First-principles data

When an O atom (bonded to 4 In; to 3 In without the defect; 2.35 Å from the defect) at interstitial H (charge -1; as a hydroxyl; nearest metals In at 2.4 Å, In at 2.5 Å, In at 2.8 Å, In at 2.9 Å and In at 2.9 Å) in amorphous In-Ga-Zn oxide (In:Ga:Zn = 4:1:1) is calculated with LAK on r²SCAN geometries (remark: such values missed their lab check; a learned potential made the glass; it may ionize in a larger cell; metals trap two of the electrons, and in HSE06 such forms are almost never as stable as charge +1; includes a lasting rearrangement of the glass), the nuclear quadrupole coupling constant C_Q of ¹⁷O is -1.24 MHz.
When an In atom (with a share of the trapped electrons; neighbours O at 2.10, 2.14 and 2.15 Å; nearest metal In at 2.87 Å; 3.4 Å from the defect) at interstitial H (charge -1; as a hydroxyl; nearest metals Ga at 2.4 Å, Ga at 2.4 Å, Zn at 2.6 Å, Zn at 3.1 Å and Zn at 3.1 Å) in InGaZnO4 with an amorphous structure is calculated with HSE06 ΔSCF on r²SCAN geometries (remark: not checked against measurements; a learned potential made the glass; metals trap two of the electrons, and in HSE06 such forms are almost never as stable as charge +1; includes a lasting rearrangement of the glass; without the cell's charged background, about 0.2 eV higher per unit of positive charge), the In 3d core-level binding energy shift relative to the In average in the defect-free film is -0.45 eV.
When N on S's site beside N on S's site across the layer in free-standing monolayer 2H-MoS2 is calculated with HSE06 hybrid DFT (remark: such values missed their lab check), the (0/-) charge transition level above the VBM is 1.88 eV, the (0/-) charge transition level below the CBM is 0.34 eV and the CTL (0/-1) w.r.t. vacuum is -4.49 eV.
We ran PBEsol on HSE06 geometries on W on Ga's site with added H (charge +3; spin moment 1 μB; 2.7 Å into the amorphous InGa3Zn2O8 from the interface; nearest its centre are H at 1.6 Å, W at 1.6 Å and O at 2.0 Å) in a stack of Al2O3 on InGa3Zn2O8 (both amorphous) (remark: atoms' shifts narrowly missed their lab check; one small model of the interface; includes a wider rearrangement of the stack; a lower structure may be missing) and found that its change in initial-state Zn 2p binding energy caused by the defect at one atom 4.0 Å from its centre is 0.44 eV, its defect-induced O 1s XPS binding energy shift in the initial-state approximation for the one atom of the lower-valued of 2 types located 4.5 Å from the center of the defect is 0.29 eV, its defect-induced initial-state O 1s binding-energy shift for one atom 4.5 Å from the defect center (higher-valued of 2 site types at that distance) is 0.49 eV and its change in initial-state Zn 2p binding energy caused by the defect at one atom 4.6 Å from its centre is 0.54 eV.
We ran r²SCAN+rVV10 on the reaction AsH3(g) → AsH2* + H* (dissociative adsorption; AsH2 goes to the Ge atom and H to the Si atom) at the two atoms of one dimer (bare Si and bare Ge) on clean Si0.5Ge0.5(001)-2×1, strained to the lattice of Si (−2.0%) (2.36 nm² cell) (remark: one random arrangement of the alloy; the adsorbed state is at another site) and found that its zero-point energy correction to the activation energy from the adsorbed state is -0.12 eV and its ZPE shift of the initial-state adsorption energy (before reaction) is 0.07 eV.
We ran optB88-vdW//r²SCAN+rVV10 on (1-ethyl-1,4-cyclohexadiene)(ethylbenzene)ruthenium adsorbed on a full inhibitor layer of 3-hexyne (bound by hexyne → C6H9* + ½ H2; 3.2 per nm²) on clean Ru(0001) surface (cell footprint 1.57 nm²) (remark: not checked against measurements) and found that its molecular adsorption energy (negative if bound) is -0.96 eV.
When an O atom (bonded to 1 In, 1 Ga and 1 Zn; 3.02 Å from the defect) at an O vacancy holding one H (charge +1; as H on metal; the missing O was bonded to 2 Ga and 1 Zn; nearest metals Zn at 1.9 Å, Ga at 1.9 Å, Ga at 1.9 Å, Ga at 3.2 Å and Ga at 3.4 Å) in amorphous In-Ga-Zn-O (In:Ga:Zn = 1:1:4) is calculated with LAK on r²SCAN geometries (remark: such values missed their lab check; a learned potential made the glass), the nuclear quadrupole coupling constant C_Q of ¹⁷O is -4.04 MHz.
When Si at the Σ13 (431)[-111] STGB in bcc Mo (A = 1.01 nm² per solute) is calculated with r2SCAN meta-GGA (remark: this method missed its lab check), the minimum segregation energy over all sites, relative to a substitutional site in bulk Mo (negative if bound) is -0.77 eV.
We ran r²SCAN-D4//ωB97X-D3(BJ) on the reaction AsO(OH)(g) + e⁻ → AsO⁻(g) + OH(g) (remark: not checked against measurements) and found that its thermochemical threshold at 0 K is 2.43 eV.
We ran harmonic transition-state theory on optB88-vdW//rev-vdW-DF2 on the reaction Al(C2H5)2(CH3O)* → Al(C2H5)2* + CH3O* on Al-terminated Al3Ta(110) (remark: the same calculation in rev-vdW-DF2 missed its lab check on barriers) and found that its log10(k1/s⁻¹), forward step, T = 200 °C is 8.0, its log10(k1/s⁻¹), forward step, T = 300 °C is 8.9, its log10(k1/s⁻¹), forward step, T = 400 °C is 9.4, its log10 of the reverse rate constant in s⁻¹ at 300 °C, per site at unit coverages is 12.6 and its log10 of the reactive sticking probability at 300 °C is 0.0.
When a free-standing (101) film of 8 cation layers cut from polar orthorhombic (Pca21) HfO2 (polar axis c, with 1 × (Cl⁻ added on the positive face and H⁺ added on the negative face) per 36 Å² cell) is calculated with r²SCAN+rVV10 (remark: not checked against measurements), the cation Bader charge averaged over cation layer 1 (layer 1 at the positive polar face) is 2.59 e, the cation Bader charge averaged over cation layer 2 (layer 1 at the positive polar face) is 2.65 e, the cation Bader charge averaged over cation layer 3 (layer 1 at the positive polar face) is 2.66 e, the cation Bader charge averaged over cation layer 4 (layer 1 at the positive polar face) is 2.66 e, the cation Bader charge averaged over cation layer 5 (layer 1 at the positive polar face) is 2.66 e and the cation Bader charge averaged over cation layer 6 (layer 1 at the positive polar face) is 2.66 e.
When the 13 non-hydroxyl O atoms (those within 4 Å of the defect) at interstitial H (charge -1; as a hydroxyl; nearest metals Zn at 2.4 Å, Zn at 2.4 Å, Zn at 2.4 Å, Ga at 2.9 Å and Zn at 2.9 Å) in amorphous oxide of Ga and Zn in the atomic ratio 1:5 is calculated with r2SCAN meta-GGA (remark: not checked against measurements; a learned potential made the glass; metals trap two of the electrons, and in HSE06 such forms are almost never as stable as charge +1; without the cell's charged background, about 0.2 eV higher per unit of positive charge), the mean initial-state chemical shift in O 1s binding energy with respect to the same sites in the defect-free host is 0.08 eV.
We ran r²SCAN ΔSCF on r²SCAN+rVV10 geometries on a Si atom (in H3NSi3; bonded to H and N, and to 3 Ir of the surface) of reacted trisilylamine (split into H3NSi3 (on Ir) and 6 × H (on Ir)) on clean Ir(111) surface (surface coverage 0.98 nm⁻²) (remark: its lab check passed, but had no case like this; other products may be lower) and found that its Si 2p3/2 BE (vs. EF, one-point calibration to experiment) is 100.19 eV.
When Si-site Nb (Nb(Si)) in β-Si3N4 (spin state with total moment 1 μB for defect charge -2 and 0 μB for defect charge -3) is calculated with r2SCAN meta-GGA (remark: one charge is never the lowest (negative U); one vibration describes it poorly; one charge would lose its carrier to a band; such values missed their lab check), the HR factor, q = -2, starting at the q = -3 geometry is 35, the effective vibrational quantum ħΩ at charge -2 along the generalized coordinate Q between charge states -2 and -3 is 50 meV, the HR factor, q = -3, starting at the q = -2 geometry is 20, the effective vibrational quantum ħΩ at charge -3 along the generalized coordinate Q between charge states -2 and -3 is 40 meV and the emission FWHM at 0 K for hole capture in charge state -3 is 0.44 eV.
When the Σ3 (112)[1-10] symmetric tilt CSL boundary in CsCl-type RuAl with Al substituted by Ag (lowest-energy site, one solute atom per 0.87 nm²) is calculated with r2SCAN meta-GGA (remark: a lower, rearranged form isn't counted; the host has moments that may be an artifact), the shortest Ag-Al distance from the solute is 2.55 angstrom, the shortest Ag-Ru distance from the solute is 2.63 angstrom, the Bader charge of the Ag solute is -0.39 e, the magnetic moment of the Ag solute (Hirshfeld) is 0.00 μB and the atomic volume of the Ag solute (Voronoi) is 14.3 Å³.
When Si3Ge (P-4m2) with B on 2.08% of the Ge sites (2.5×10²⁰ cm⁻³) (ordered alloy, periodic array of neutral dopants, at the undoped r2SCAN lattice, no spin-orbit coupling) is calculated with r2SCAN meta-GGA (remark: the same calculation in HSE06 missed its lab check), the calculated band-gap change ΔEg for jellium hole doping of the pure host to the same carrier concentration is 0.005 eV, the optical effective mass of the undoped host with the same number of holes in a jellium background is 0.317 m_e and the unscreened plasma frequency ħω_p (undoped host, same hole density, compensating jellium) is 1.04 eV.
When the bcc Mo(001) / Al-terminated θ-CuAl2(001) junction (stack order bottom → top, 4:1 coincidence-lattice match, strained by at most 2.5%, twist angle 45° between consecutive crystals' close-packed rows) is calculated with r2SCAN meta-GGA (remark: this method missed its lab check; an idealized interface; it has moments that may be an artifact), the work of adhesion between lower Mo and upper CuAl2 is 4.48 J/m^2.
We ran HSE06 on r²SCAN+rVV10 geometries on wurtzite ZnO with Mg on 33.3% of the cation sites ((0001) film at +3% biaxial strain, one quasi-random Zn32Mg16O48 cell, lowest unconstrained path found for polarization reversal in 48 formula units) and found that its calculated bandgap energy (at the transition state) is 3.42 eV.
When SiF2CH3* → CH3* + SiF2* over the Si-terminated (011) facet of PtSi (b < a < c) is calculated with optB88-vdW//rev-vdW-DF2 (remark: not checked against measurements), the reaction energy relative to isolated adsorbed species, without coadsorbate interactions is -0.22 eV.
We ran r²SCAN+rVV10 on germanium-doped Hf0.5Zr0.5O2 in the polar Pca2_1 phase, Ge on 6.25% of cation sites (biaxially strained (+1%) (001) film, single Hf15Zr15Ge2O64 SQS, coherent polarization reversal, O-crossing path through Pbcm (cation planes traversed)) and found that its mean anion displacement relative to the cations is 0.811 angstrom and its anion effective charge Z_eff averaged over its displacement is -2.06 e.
We ran CCSD(T)//ωB97X-D3(BJ) on gaseous MoMe(CO)2 (name: dicarbonyl(methyl)molybdenum) (remark: not checked against measurements; a ground state's spin is unsure) and found that its adiabatic electron affinity (AEA) is 1.71 eV and its vertical detachment energy of the anion is 2.60 eV.
We ran RPBE//r²SCAN+rVV10 on AlCl3 adsorbed on clean Cu(111) surface (cell footprint 0.88 nm²) (remark: not checked against measurements) and found that its molecular adsorption energy (negative if bound) is -0.18 eV.
We ran detailed balance with unit sticking on optB88-vdW//rev-vdW-DF2 on a TiCl4 adsorbate on γ-phase TiAl(110) with Al termination (remark: the same calculation in rev-vdW-DF2 missed its lab check on binding energies) and found that its log10(kd/s⁻¹) for desorption at 200 °C is -8.4, its log10(kd/s⁻¹) for desorption at 300 °C is -4.0 and its log10(kd/s⁻¹) for desorption at 400 °C is -0.9.
When the jump of one host Si atom into a neighboring Si vacancy in Pt2Si (I4/mmm) (4.08 Å jump with fractional vector -0.5, 0.5, -0.5) is calculated with PBEsol + a wind-force scattering model (remark: the same calculation in r2SCAN missed its lab check; the calculated sign isn't robust; its sign is often wrong in transition metals; the jump passes through an intermediate minimum), the electron-wind coefficient K = Z*_wind ρ for current along the jump (negative for a push along the electron flow) is 17 micro-ohm cm.
When the reaction Si-N + NH3 → Si-NH2 + H-N of one molecule with one Si-N bond in amorphous-phase Hf2Si2O5N2 (for one typical Si–N bond of length 1.69 Å, Si bound to 2 O and 2 N, departing N bound to 3 Si, Si–N–Si angles of 120° and 151° to this bond) is calculated with r²SCAN+rVV10 (remark: not checked against measurements; a learned potential made the glass; other bonds change too; the search is unsure in glasses with a metal), the pre-reactive complex energy relative to the separated reactants (free molecule and empty glass) is -1.62 eV.
We ran ωB97M-V/SMD//B3LYP-D4 on the aqueous oxidation of the Si-H bond of Si(SiH3)(PH2)(OH)-H (a cluster model of silicon with phosphorus) by H2O2 (reactants plus 3 explicit H2O, etchant conc. 1 M, multistep oxidative route) (remark: this method missed its lab check; in ωB97M-V/SMD it lies below a neighboring minimum, so is no barrier from that side) and found that its Gibbs energy of activation for TS1 measured from the separated reactants (Si-O formation and H transfer, 25 °C) is 74.2 kJ/mol.
We ran r²SCAN+rVV10 on RuO4 adsorbed on clean NiSi(010) (Pnma setting, b the shortest axis) (cell footprint 1.13 nm²) (remark: the adsorbed molecule has a nearly broken bond; the slab has a lower form) and found that its change in the cell's dipole moment on adsorption (positive if its positive end points outward) is -0.53 e Å, its adsorption-induced change in work function, ΔW is 0.85 eV, its ZPE correction to E_ads is 0.05 eV and its adsorption entropy ΔS_ads at 250 °C and 1 bar, harmonic approximation is -185 J/(mol K).
We ran rev-vdW-DF2 on N2 adsorbed on Mo/Si-terminated tetragonal MoSi2(110) (remark: this method missed its lab check on binding energies) and found that its harmonic free energy of adsorption at 10 Pa and 200 °C is 0.10 eV, its harmonic free energy of adsorption at 10 Pa and 300 °C is 0.32 eV and its harmonic free energy of adsorption at 10 Pa and 400 °C is 0.54 eV.
When the gas-phase formation of Al(NH2NH)(CH3)2 and HCl from Al(CH3)2Cl and N2H4 by protonolysis is calculated with collision-limit rate theory on ωB97M-V//ωB97X-D3(BJ) (remark: this method missed its lab check on rates; no saddle was found, and the real rate may be far lower; the pair may be trapped as a complex; a second search found a slower path, over a saddle), the log10 of an upper bound on the fraction of collisions that lead to reaction at 100 °C in the high-pressure limit is -11.3, the log10 of an upper bound on the fraction of collisions that lead to reaction at 200 °C in the high-pressure limit is -9.1, the log10 of an upper bound on the fraction of collisions that lead to reaction at 300 °C in the high-pressure limit is -7.6 and the log10 of an upper bound on the fraction of collisions that lead to reaction at 400 °C in the high-pressure limit is -6.6.
We ran RPBE//rev-vdW-DF2 on the reaction Al(EtCp)I* → Al(EtCp)* + I* on Al/Co-terminated CoAl(110) (remark: an earlier saddle may be higher) and found that its forward activation barrier from the adsorbed reactant is 0.80 eV.
When a Zn atom (bonded to 5 O at 1.94 to 2.29 Å) in amorphous In-Ga-Zn-O (In:Ga:Zn = 3:1:2) (sample 7, generated by quenching, no defect introduced) is calculated with r²SCAN with semicore states (remark: such values missed their lab check; a learned potential made the glass), the ⁶⁷Zn quadrupolar coupling constant C_Q is 16.3 MHz.
When the reaction MoCl5 → MoCl4* + Cl* at a full inhibitor layer of methanethiol (bound by MeSH → CH3S* + ½ H2; 8.1 per nm²), less one molecule per cell, on clean W(110) surface (cell footprint 1.48 nm²) is calculated with r²SCAN+rVV10 (remark: not checked against measurements; a product has no bond to the surface, and might desorb; the reference layer relaxed to a lower form), the reaction energy from the separated reactants to the adsorbed products is -1.92 eV.